Simulation summary

| Formula | Symmetry | System | Theory | Remark | Result |
|---|---|---|---|---|---|
| amorphous HfO2 with 6.7 OH per nm² | - | reaction [C6H6N]* + MoCl5 → Cl* + [C6H6N]MoCl4 at a full inhibitor layer of aniline (bound by aniline + OH* → C6H6N* + H2O; 4.2 per nm²), less one molecule per cell,, 1.19 nm² cell | optB88-vdW//r2SCAN+rVV10 | not checked against measurements; one patch of a glass that a learned potential made | E$_{TS}$ relative to the separated reactants -0.82 eV; activation barrier relative to the adsorbed state 0.77 eV; reaction energy between isolated reactants and isolated products -0.70 eV |
| bixbyite In2O3 | Ia-3 | Rh on In's site, S6-symmetric In site, neutral, 1e20 defects/cm³ | PBEsol (partly with r2SCAN force constants) + T-matrix and Boltzmann transport | the same calculation in r2SCAN missed its lab check | avg. phonon-defect scattering rate (ΔIFC only, f = 0.5 THz) 0.012 ns⁻¹; avg. phonon-defect scattering rate (ΔIFC only, f = 1 THz) 0.15 ns⁻¹; avg. phonon-defect scattering rate (ΔIFC only, f = 1.5 THz) 0.67 ns⁻¹; avg. phonon-defect scattering rate (ΔIFC only, f = 2 THz) 2.1 ns⁻¹; avg. phonon-defect scattering rate (ΔIFC only, f = 3 THz) 22 ns⁻¹; avg. phonon-defect scattering rate (ΔIFC only, f = 4 THz) 33 ns⁻¹ |